Calculated properties

Calculations on CdZn$_{5}$MgSe$_{7}$ in Cm, No. 8 with r²SCAN+rVV10 yield a mean electron mass of 0.13 electron masses.